Computed values

| Formula | Symmetry | Method | Atomic volume [Å³ per atom] |
|---|---|---|---|
| monoclinic AuIn₂Pd₂Zn | Cm, No. 8 | PBEsol | 16.8 |